Calculated properties

compound & symmetry & case & functional & remark & top optical phonon [cm-1] \\
\hline
hexagonal F1 H2 La1 & P6/mmm & under uniaxial strain of -2% in the [11$\bar{2}$0] direction & PBEsol & without LO-TO splitting & 1160 \\
tetragonal O1 Rb1 Tl1 & P4/nmm & - & SevenNet-l3i5+D3(BJ) (machine-learned potential) & without LO-TO splitting & 502 \\
B1 lutetium monotelluride & - & - & PBEsol & without LO-TO splitting & 153 \\
ScGaAl2O6 & R3 & - & SevenNet-0 (machine-learned potential) & without LO-TO splitting & 682 \\
monoclinic Bi5 Sb3 Te12 & Pm & - & GFN1-xTB (tight binding) & doubtful: it relaxed to a cell whose proportions differ from the given one's by over 8%; without LO-TO splitting & 195 \\
orthorhombic O6 Pb2 Sn1 Ti1 & Pmm2 & - & MACE-MPA-0 (machine-learned potential) & without LO-TO splitting & 701 \\
B2 cobalt aluminide & Pm$\bar{3}$m & (110) plane strained biaxially by +1% & PBE & without LO-TO splitting & 328 \\
tetragonal Al3 Ga2 In2 Sb7 & I$\bar{4}$m2 & - & PET-OMAD-S (machine-learned potential) & without LO-TO splitting & 318 \\
orthorhombic Ir1 Pt1 Ta1 W1 & Pmm2 & - & MACE-MPA-0 (machine-learned potential) & without LO-TO splitting & 152 \\
1T-SnSe2 & P-3m1 & -0.75% uniaxial strain along [0001] & MACE-MPA-0+D3(BJ) (machine-learned potential) & without LO-TO splitting & 212 \\
cubic Au1 Ga1 Li2 & F$\bar{4}$3m & pressure: 5 GPa & PET-OMAD-S (machine-learned potential) & without LO-TO splitting & 433 \\
orthorhombic PZO & Amm2 & - & PBEsol & without LO-TO splitting & 556 \\